DFT results

When Rb2S3V (C2/m, No. 12) is calculated with r2SCAN+rVV10, the DOS effective mass md* of the conduction band is 3.2 m_0, the NC (300 K) is 1.5e+20 cm^-3, the energy separation to the next conduction band is 0.42 eV, the mh* is 4.1 m_0, the density of states effective mass of holes is 8.4 m_0 and the Nv at room temperature is 6.2e+20 cm^-3.